First-principles data

According to r2SCAN+rVV10, In2AsTe (P4/mmm, No. 123) has a net spin moment of 0.00 Bohr magnetons per atom.

According to the study of a defect (r2SCAN, against HSE06's band edges), Cr_Al in orthorhombic Mo3Al2O12 has an energy of formation of the defect with the Fermi energy at the gap centre, in the growth limit that favours it of 0.06 eV.

According to r²SCAN, Ag3Dy3As4 (I-43d, No. 220) has a heat of formation of -0.77 eV per atom.

At the r²SCAN level, Fe4CaAs3 (Pnma, No. 62) shows a net spin moment of 0.00 Bohr magnetons per atom.

According to r²SCAN, MoV7 (R-3m, No. 166) has a maximum atomic magnetic moment μ_max of 0.72 μB, a J_s of 0.00 T, a magnitude of the spin polarization at the Fermi level of 0.00 % and an E(lowest non-FM order) − E(FM) of -9 meV per magnetic atom.

According to r2SCAN+rVV10, γ-BeLi2SiO4 has a heat of formation of -2.86 eV per atom.

At the learned potential, on a structure that it relaxed and DFT didn't level, the (001) surface of Nb3Se2 (I4/mmm) (slab: large) shows a ΔE_H* (MLFF energy and relaxation, not DFT-relaxed) of 0.55 eV.

According to r²SCAN, ordered W0.625Mo0.375(1 1 8) surface (P4/mmm, No. 123) has a surface energy γ of 3.49 J m⁻².